| Formula | Symmetry | Case | Theory | Remark | Result |
|---|---|---|---|---|---|
| NbScC₂ | P6₃/mmc | (112̄0) surface plane, film 8.0 angstroms in thickness | HSE06 hybrid DFT | - | density of states within about 0.2 eV of the Fermi level 0.345 states/eV per atom |
| Ni₂La₂GeSi | P4mm | - | r2SCAN+rVV10+SOC | - | density of states within about 0.4 eV of the Fermi level 0.736 states/eV per atom |
| B19 PdTi | - | substitutional cobalt impurity at the palladium site (Co_Pd), 12.5% Co substitution | DFT (PBEsol) | - | density of states within about 0.4 eV of the Fermi level 1.138 states/eV per atom |
| Pt4S2Se5Te | P3m1 | - | MGGAC | - | density of states within about 0.4 eV of the Fermi level 0.220 states/eV per atom |
| Na2MnSnSe4 | I-4 | neutral Sn vacancy, 32-atom cell, from the pure elements | r2SCAN+rVV10 | doubtful: it includes the strain energy of another functional's geometry | formation energy 4.49 eV |
| Ru₆TaTi | P4/mmm | substitutional nickel impurity at the ruthenium site (Ni_Ru) (next to 8 Ru and 4 Ti), site fraction 1/24 | r2SCAN meta-GGA | - | density of states within about 0.4 eV of the Fermi level 1.077 states/eV per atom |
| BaAgSn | P4/nmm | (100) surface, 12.2 Å film | HSE06 hybrid DFT | - | calculated band gap 0.00 eV |
| Ti₁₀Si₇ | P3̄1m | - | HSE06 hybrid DFT | - | density of states within about 0.4 eV of the Fermi level 0.483 states/eV per atom |
| Cu₈Au₂Si | C2/m | - | DFT (PBEsol) | - | bulk modulus 169 GPa |
| Ru₄CoIr₄ | Imm2 | - | r2SCAN meta-GGA | - | calculated band gap 0.00 eV |
| KP2BiSe6 | P21 | neutral Se-on-Bi antisite, 40-atom cell, from the pure elements | DFT-LDA | doubtful: it includes the strain energy of another functional's geometry | formation energy 2.09 eV |
| SnZr₂ | P4/nmm | - | MACE-MPA-0 (machine-learned potential) | - | bulk modulus 92 GPa |
| HgAgRbSe₂ | C2/m | - | r2SCAN meta-GGA | - | volume 30.6 Å³ per atom |
| Ti2CrZn | P4/mmm | - | DFT (PBEsol) | - | density of states within about 0.4 eV of the Fermi level 1.025 states/eV per atom |
| Ta₃Ti₃GeSi₂ | P6̄2m | - | r2SCAN+SOC | doubtful: it includes the strain energy of another functional's geometry | formation energy -0.60 eV per atom |
| Ga₂RuY₆ | P31m | - | DFT (PBEsol) | doubtful: the average over energy may be far from the value at the Fermi level itself, and can even change the other way | density of states within about 0.4 eV of the Fermi level 1.026 states/eV per atom |
| Ba3SrNb2O9 | P-3m1 | - | DFT (PBEsol) | - | formation energy -3.03 eV per atom |
| ZrHf₂N₂O₃ | Amm2 | - | r2SCAN meta-GGA | - | density 7.787 g/cm³; mean distance to the nearest neighbour 2.088 Å; lattice constant a 10.53 Å; lattice constant b 4.026 Å; lattice constant c 10.54 Å; mean distance from Zr to its 6 nearest neighbours 2.162 Å |
| Y₂S₂Se | Immm | (100) surface plane, film 12.0 angstroms in thickness | DFT (PBEsol) | - | calculated smallest direct gap 1.528 eV |
| Zn₂HgMg₂Se₅ | R3m | (112̄0) surface plane, film 6.2 angstroms in thickness | HSE06 hybrid DFT | - | calculated band gap 2.61 eV |
| NbAu4 | I4/m | (101) surface, 10.5 Å film | r2SCAN+D3(BJ)+SOC | - | density of states within about 0.2 eV of the Fermi level 0.564 states/eV per atom |
| Ag₄Ti₃ | I4/mmm | neutral silver antisite on the titanium site (Ag_Ti) (next to 6 Ag and 8 Ti), simulation box of 35 atoms | r2SCAN meta-GGA | doubtful | density of states within about 0.4 eV of the Fermi level 0.632 states/eV per atom; spin polarisation near the Fermi level 6.23 %; net spin moment of the cell 5.844 μB; largest spin moment on one atom 0.823 μB |
| MnFe5Pt2Ni8 | P1 | - | MACE-MPA-0 (machine-learned potential) | - | volume 12.1 Å³ per atom |
| GaAgV₄C₂ | P6̄m2 | - | MACE-MPA-0 (machine-learned potential) | - | elastic constant C44 72.88 GPa; Poisson's ratio (Hill average) 0.288; longitudinal speed of sound in a polycrystal 6.112 km/s; transverse speed of sound in a polycrystal 3.336 km/s; elastic Debye temperature 477.5 K |